Simulation summary

| compound | space group | system | functional | remark | surface energy σ [J/m²] |
|---|---|---|---|---|---|
| (010) monoclinic Sn₅HgSe₆ surface | C2/m | 18.8 Å film | LDA | doubtful: it includes the strain energy of another functional's geometry | 0.56 |
| Pd5Zn2Al | I4/mmm | (100) surface, 8.0 Å film | PET-OMat-S (machine-learned potential) | - | 1.30 |
| InGa3N2As2 | P3m1 | (11-20) surface, 7.2 Å film | PBEsol | doubtful: the cells may differ in a second way, such as a distortion that only some of them made, so their differences needn't come from the stated change | -0.01 |
| (010) orthorhombic SrMgZn₂F₈ surface | Cmmm | 3.5 Å film | HSE06 | - | 0.60 |
| (110) tetragonal NbAu₂Zn₃ surface | P4/mmm | 8.1 Å film | r2SCAN | - | 1.34 |
| Pt2SnBi | P-6m2 | (11-20) surface, 8.5 Å film | r2SCAN | - | 0.85 |
| (0001) hexagonal CaMg₃Cu₃ surface | P6₃/m | 4.2 Å film | r2SCAN | - | 0.91 |
| (101) α-cristobalite GeO₂ surface | P4₁2₁2 | 4.1 Å film | PBEsol | - | 0.34 |
| FeAl | Imma | (001) surface, 12.2 Å film | HSE06 | doubtful: it includes the strain energy of another functional's geometry | 1.26 |
| (110) tetragonal TaNi₂Al₃ surface | P4/mmm | 8.1 Å film | WC | doubtful: it includes the strain energy of another functional's geometry | 2.13 |
| (001) triclinic IrTe₂ surface | P1̄ | 8.5 Å film | HSE06 | doubtful: it includes the strain energy of another functional's geometry | 0.71 |
| (112̄0) trigonal BaIrAlO₆ surface | P312 | 5.1 Å film | HSE06 | doubtful: it includes the strain energy of another functional's geometry | 0.49 |
| (001) monoclinic GeSi₂O₆ surface | C2/c | 9.0 Å film | r2SCAN | - | 1.98 |
| (100) orthorhombic Ca₃Ag₂Zn surface | Cmmm | 12.8 Å film | r2SCAN | doubtful: it includes the strain energy of another functional's geometry | 0.66 |
| Ta5Ru6Ni | Immm | (001) surface, 19.1 Å film | r2SCAN | - | 2.71 |
| (112̄0) rhombohedral La₄InGa₃ surface | R3̄m | 8.0 Å film | r2SCAN | doubtful: the cell's symmetry or starting geometry may have kept it from a lower structure | 0.93 |
| (0001) rhombohedral Ti₂W₃ surface | R3̄m | 13.7 Å film | MACE-MPA-0 (machine-learned potential) | - | 2.70 |
| (112̄0) rhombohedral Ti₂CSb surface | R3̄m | 9.6 Å film | HSE06 | doubtful: it includes the strain energy of another functional's geometry | 1.71 |
| (110) monoclinic TaW₂Mo₈ surface | C2/m | 12.4 Å film | HISS | doubtful: it includes the strain energy of another functional's geometry | 3.87 |
| (110) tetragonal BaGeP₂ surface | I4̄2d | 20.3 Å film | LDA | doubtful: it includes the strain energy of another functional's geometry | 0.61 |
| (001) orthorhombic LaPd₂Au surface | Pmma | 6.8 Å film | vdW-DF | doubtful: it includes the strain energy of another functional's geometry | 1.07 |
| (110) orthorhombic MgY₃Pd₂CuAl₂ surface | Amm2 | 5.7 Å film | r2SCAN | - | 1.42 |
| (101̄0) hexagonal Sr₂Mg₆Zn₃ surface | P6̄2m | 14.7 Å film | PBEsol | - | 0.70 |
| CaTlSbCl6 | P312 | (11-20) surface, 7.0 Å film | HSE06 | - | 0.13 |